LDA (VWN) predicts that SnMoS₄ [P2/m, #10] has an average DOS within approximately ±0.2 eV of the Fermi level of 0.411 states/eV per atom.